With mBEEF, we obtain for hexagonal Zn6La2Ca in P6/mmm, No. 191 (remark: doubtful: it includes the strain energy of another functional's geometry) an energy of formation of -0.34 eV per atom. With DFT-PBEsol, we obtain for Pb2Hg4SSe5 in P3m1 an energy of formation of -0.21 eV per atom. With r2SCAN+rVV10, we obtain for trigonal MoTiW2Te8 in P3m1, No. 156 an energy of formation of -0.28 eV per atom. With vdW-DF3-opt1, we obtain for trigonal Zn4Pb4Se7Te in P3m1, No. 156 (remark: doubtful: it includes the strain energy of another functional's geometry) an energy of formation of -0.42 eV per atom. With DFT-PBEsol, we obtain for cubic InCo4U in F-43m, No. 216 an energy of formation of -0.08 eV per atom. With rMS-RPBEl, we obtain for cubic SnAu4Ag in F-43m, No. 216 an energy of formation of 0.01 eV per atom. With DFT-r2SCAN, we obtain for AgAuSiSSe2 in P21 an energy of formation of -0.34 eV per atom. Calculations on monoclinic AlCdAgTe3 in Cm, No. 8 with MS2 (remark: doubtful: it includes the strain energy of another functional's geometry) yield an energy of formation of -0.35 eV per atom. With DFT-HSE06, we obtain for rhombohedral Al2MgSiO6 in R-3, No. 148 (remark: doubtful: it includes the strain energy of another functional's geometry) an energy of formation of -2.93 eV per atom. Calculations on monoclinic Pd5Co3 in P2/m, No. 10 with DFT-HSE06 (remark: not the ground state; doubtful: it includes the strain energy of another functional's geometry) yield an energy of formation of -0.29 eV per atom. With DFT (LDA), we obtain for tetragonal ordered InAs0.2Sb0.8 in I-4, No. 82 an energy of formation of -0.12 eV per atom. With DFT-HSE06, we obtain for Au7Al in I4/mmm (remark: doubtful: it includes the strain energy of another functional's geometry) an energy of formation of -0.12 eV per atom. With DFT-r2SCAN, we obtain for rhombohedral AlB6N7 in R3, No. 146 an energy of formation of -1.31 eV per atom. Calculations on monoclinic tin(II) sulfide (SnS) in P2_1/m, No. 11 with r2SCAN+rVV10 yield an energy of formation of -0.55 eV per atom. Experimentally, SnS (Pnma) has a formation enthalpy of -100 kJ/mol (298 K). Calculations on monoclinic Sn2Hg2SeTe3 in C2/m, No. 12 with SCAN (remark: doubtful: it includes the strain energy of another functional's geometry) yield an energy of formation of -0.16 eV per atom. With MACE-MPA-0 (machine-learned potential), we obtain for tetragonal Fe3W in P4/mmm, No. 123 an energy of formation of 0.07 eV per atom. With DFT-r2SCAN, we obtain for trigonal Nb5Ta4 in P-3m1, No. 164 an energy of formation of 0.00 eV per atom. With r2SCAN+D3(BJ), we obtain for SnV2Te3Se3 in P3m1 (remark: doubtful: it includes the strain energy of another functional's geometry) an energy of formation of -0.44 eV per atom. With MACE-MPA-0 (machine-learned potential), we obtain for tetragonal ordered Si0.5Ge0.5O2 in I-4, No. 82 an energy of formation of -2.38 eV per atom. With AM05, we obtain for orthorhombic InCu3PbS4 in Ama2, No. 40 (remark: doubtful: it includes the strain energy of another functional's geometry) an energy of formation of -0.30 eV per atom. Calculations on trigonal Ag2TlRbTe2 in P-3m1, No. 164 with PET-MAD-S 1.6 (machine-learned potential) yield an energy of formation of -0.53 eV per atom. With DFT-r2SCAN, we obtain for tetragonal Pd9Fe2Mg in I4/mmm, No. 139 (I4/mmm order with 56% unlike pairs) an energy of formation of -0.26 eV per atom. With DFT-HSE06, we obtain for orthorhombic Sn5Ru6P in Immm, No. 71 an energy of formation of -0.16 eV per atom. Calculations on tetragonal Al5CoNb in P4/mmm, No. 123 with DFT-PBEsol yield an energy of formation of -0.37 eV per atom.